DFT results

Calculations on monoclinic GaAl₆Sb₃As₄ (C2/m) with PBEsol (remark: without LO-TO splitting) yield a top optical phonon of 278 cm⁻¹.
Calculations on tetragonal Sr₂Mn₂OTe₂F₂ (I4/mmm) ([110] axis strained uniaxially by -1.5%) with r2SCAN yield a net moment of 0.0 μB per atom.
Calculations on InLaPt2Al2 (P-3m1) with HSE06 yield a volume of 20 Å³ per atom.
Calculations on hcp Ru (P6₃/mmc) ([11̄00] axis strained uniaxially by +2%) with PBEsol yield a density of states within about 0.2 eV of the Fermi level of 0.794 states/eV per atom, a mean Fermi velocity of 6.545 10⁵ m/s, an energy relative to the unstrained cell of 8.642 meV/atom and a uniaxial stress, positive in tension of 10.17 GPa.
With LDA, we obtain for monoclinic Ca₂ZrTiN₄ (P2/m) (pressure: 4 GPa) a calculated band gap of 0.0 eV.
With PET-MAD-S 1.6+D3(BJ) (machine-learned potential), we obtain for tetragonal GaAl₂As₃ (I4̄m2) (pressure: 2 GPa) a mean lattice thermal conductivity at 300 K of 44.49 W/(m K), a lattice thermal conductivity across the c axis at 300 K of 47.92 W/(m K) and a mean lattice thermal conductivity at 300 K with a single isotope of each element of 44.96 W/(m K).
Calculations on tetragonal RuSi₂ (I4/mcm) with r2SCAN+rVV10 yield a volume of 14 Å³ per atom.
With HSE06, we obtain for In3P2Sb (Cm) a volume of 29 Å³ per atom.
With PET-OMat-S+D3(BJ) (machine-learned potential), we obtain for monoclinic In₂S₂BrI (Cm) a lowest optical phonon at the zone centre (negative if imaginary) of 29.67 cm⁻¹.
With HISS+SOC, we obtain for trigonal ZrPtSSe₃ (P3m1) (+0.75% biaxial strain parallel to (0001)) a calculated smallest direct gap of 1.457 eV.
Calculations on Hf2TiZrN4 (P2/m) (on the lattice of Hf2TiNbN4) with optB86b-vdW yield a density of states within about 0.2 eV of the Fermi level of 0.353 states/eV per atom.
With PET-MAD-S 1.6 (machine-learned potential), we obtain for monoclinic Ga₂S₂Te (Cc) ([100] axis strained uniaxially by +1.5%) a lowest optical phonon at the zone centre (negative if imaginary) of 55.37 cm⁻¹.
With PBEsol, we obtain for orthorhombic InTiF₅ (Imm2) a hole mass (harmonic mean over directions) of 0.896 m_e, a shear modulus (Hill average) of 6.20 GPa, a Young's modulus (Hill average) of 17.39 GPa, a Poisson's ratio (Hill average) of 0.402 and a longitudinal speed of sound in a polycrystal of 3.430 km/s.
With r2SCAN, we obtain for orthorhombic IrInS (Pmn2₁) an energy of formation of -0.4 eV per atom.
Calculations on rhombohedral Lu₂AsBi (R3̄m) with MACE-MPA-0 (machine-learned potential) (remark: without LO-TO splitting) yield a top optical phonon of 170 cm⁻¹.
With PBEsol, we obtain for tetragonal MgNb₂Rh₃ (P4/mmm) a resistivity times mean free path, ρλ (along c) of 10.88 10⁻¹⁶ Ω m².
Calculations on Ta3Sn (Cmmm) with PBEsol yield a density of states within about 0.4 eV of the Fermi level of 0.703 states/eV per atom.
With optB88-vdW, we obtain for rhombohedral HgZn₄SSe₄ (R3m) an energy of formation of -0.6 eV per atom.
Calculations on cubic YPdAg₄ (F4̄3m) with PBEsol (remark: without LO-TO splitting) yield a top optical phonon of 283 cm⁻¹.
Calculations on Al4NAs2P (R3m) with r2SCAN (remark: without LO-TO splitting) yield a top optical phonon of 697 cm⁻¹.
Calculations on tetragonal LaRh₂Si₂N (I4/mmm) (+1.5% biaxial strain parallel to (100)) with r2SCAN yield a lowest optical phonon at the zone centre (negative if imaginary) of 103.2 cm⁻¹.
With HSE06, we obtain for tetragonal KPt₂As₂ (I4/mmm) a density of states within about 0.2 eV of the Fermi level of 0.340 states/eV per atom.
With DD-PBE0, we obtain for tetragonal ScGaAl₂N₄ (P4̄2m) (under biaxial strain of +1.5% in the (001) plane, other dimensions fixed) a calculated band gap of 4.2 eV.
With GFN1-xTB (tight binding), we obtain for orthorhombic TaTi₃C₄ (Cmmm) (remark: without LO-TO splitting) a top optical phonon of 709 cm⁻¹.